PET-MAD-S 1.6 (machine-learned potential) gives a Sb substitutional on Nb in A15 niobium-tin (space group #223) (on 1 of 24 sublattice sites) a substitution energy of 0.99 eV.
DFT (r2SCAN) gives a Be substitutional on Ga in IGZO (space group #160) (on 1 of 4 sublattice sites) a cell length a of 3.259 angstrom, a unit cell dimension c of 26.11 angstrom, an average of the 5 shortest interatomic distances from the doping site of 1.934 angstrom and a ΔV_atom/V_atom of -1.819 %.
hybrid DFT (HSE06) predicts that GaPb11S2Te10 (space group P1) has a calculated widest band gap in the vicinity of the Fermi level of 0.312 eV and a calculated HOMO-LUMO gap of 0.000 eV.
DFT (PBEsol) gives Se substituting for Cl (site 1 of 3) in CsCaMnCl6 (space group C2) (1 in 18) a substitution energy of 2.24 eV.
DFT (PBEsol) predicts that a Pb substitutional on Ag in AgIn (space group #191) (on 1 of 18 sublattice sites) has a D(E) averaged from about 0.4 eV below to about 0.4 eV above EF of 0.339 states/eV per atom.
r2SCAN+D3(BJ)-ATM predicts that a neutral vacancy on the As sublattice (site 4 of 8) in In3Ga3Al2As8 (space group #160) (64-atom host supercell, chemical potentials taken from the elemental phases) (remark: doubtful) has a formation energy E_f of 2.54 eV.
hybrid DFT (HSE06) gives SrCF (010) (space group #12) (4.1-Å-thick slab) an avg. NN distance rNN of 1.964 angstrom, a distance between the top and bottom atomic planes of the slab of 2.159 angstrom and a minimum interatomic distance of 1.252 angstrom.
DFT (PBEsol) gives Hf3NiGe2 (100) (space group #62) (10.6-Å-thick slab) a D(E) averaged from about 0.2 eV below to about 0.2 eV above EF of 0.682 states/eV per atom.
rMS-RPBEl gives InGa2As3 (space group #20) a calculated widest band gap in the vicinity of the Fermi level of 0.297 eV and a calculated HOMO-LUMO gap of 0.297 eV.
revTPSS predicts that Cs2KMoBr4Cl2 (space group #139) has a magnetization M of 0.30 Bohr magnetons per atom.
hybrid DFT (HSE06) predicts that the (100) surface of CaNi4Sb2 (space group I4/mcm) (7.6 Å film) has an electron work function of 4.44 eV.
DFT (PBEsol) predicts that SiSn (10-10) (space group #164) (11.0 Å layer with hydrogen surface passivation) has a CBM depth below vacuum of 3.79 eV.
hybrid DFT (HSE06) predicts that a Zn substitutional on Co in AgCoF4 (space group #65) (on 1 of 4 sublattice sites) (remark: not the ground state) has a calculated HOMO-LUMO gap of 0.535 eV, a net magnetic moment of the simulation cell (spin only) of 11 Bohr magnetons and a highest spin magnetic moment among all atomic sites of 3.253 Bohr magnetons.
DFT (r2SCAN) gives a neutral Se-on-Te antisite defect in KAcSeTe (space group #160) (28-atom host supercell) an average outward displacement of the defect's nearest neighbors of -0.089 angstrom and a largest displacement of a host atom of 0.114 angstrom.
DFT (PBEsol) predicts that a neutral Ni-on-Mn antisite defect in MnNi3 (space group #139) (Mn-rich environment, 32 atoms per supercell) (remark: not the ground state) has a formation energy E_f of 0.22 eV.
r2SCAN+D3(BJ) predicts that a Sc substitutional on Cu in infinite-layer CaCuO2 (on 1 of 8 sublattice sites) has a D(E) averaged from about 0.4 eV below to about 0.4 eV above EF of 0.152 states/eV per atom.
DFT (r2SCAN) predicts that Mg3La2Pd2 (space group C2/m) has a minimum interatomic distance of 2.791 angstrom.
r2SCAN+D3(BJ)-ATM predicts that a neutral P interstitial in Na3POS3 (space group Cmc21) (32-atom cell, from the pure elements) (remark: doubtful: it includes the strain energy of another functional's geometry) has a formation energy E_f of 1.71 eV.
DFT (r2SCAN) gives Ta2CuPtPd12 (space group #139) a formation energy from the elements of -0.33 eV per atom.
SevenNet-l3i5 (machine-learned potential) gives Ti4RhCo (space group #123) a formation energy from the elements of -0.52 eV per atom.
hybrid DFT (HSE06) gives TiTa3Nb2Ge3 (space group #146) a volume of 17.9 Å3/atom.
OFR2 predicts that Hf4MoGe3 (101) (space group #140) (11.7-Å-thick slab) (remark: doubtful: it includes the strain energy of another functional's geometry) has a surface formation energy of 1.94 J/m².
DFT (r2SCAN) predicts that an In substitutional on vanadium (site 3 of 3) in pentavanadium octasulfide (space group #12) (on 1 of 10 sublattice sites) has a substitution energy of 1.54 eV.
hybrid DFT (HSE06) predicts that the (100) surface of MnFe7 (space group Cmmm) (5.6 Å film) has an electron work function of 3.50 eV.